First-principles data

compound; symmetry; method; result
Ce4Sb3; I-43d; r2SCAN+rVV10; "electrons per atom (filled shells, Sb 5p) 3.6; band centre from the Fermi level (filled shells, Sb 5p) -2.62 eV"
beta′-AgZn; Pm3̄m; r²SCAN; bulk modulus 109 GPa